With DD-r2SCAN, we obtain for the Ir_Hf defect in baddeleyite-type hafnium(IV) oxide (μ_tot(q = 0) = 1 μB, μ_tot(q = -1) = 0 μB) (remark: the host also self-traps holes; such values missed their lab check) an E_em^vert (h⁺ capture, initial q = -1) of 2.16 eV and a vertical photoionisation energy for hole release from charge state 0 of 3.93 eV.

With r²SCAN, we obtain for V_Si-V_N in beta-trisilicon tetranitride (3-fold Si-coordinated N site, mean distance 1.74 Å, total magnetic moment 1 μB for q = 0 and 0 μB for q = -1, metastable configuration for q = 0) (remark: such energies were too low in their lab check) a vertical emission energy for radiative electron capture at charge state 0 of 3.57 eV and a vertical photoionisation energy for hole release from charge state 0 of 1.42 eV.

Calculations on the V_Si defect in 4H-carborundum (quasi-cubic (k) Si site, total magnetic moment 3 μB for q = -1 and 2 μB for q = -2, metastable configuration for q = -1) with HSE (remark: such energies were too low in their lab check) yield a vertical emission energy for radiative electron capture at charge state -1 of 0.44 eV, a vertical defect-to-conduction-band transition energy, initial charge -2 of 1.09 eV, an E_em^vert (h⁺ capture, initial q = -2) of 2.05 eV and a vertical photoionisation energy for hole release from charge state -1 of 2.70 eV.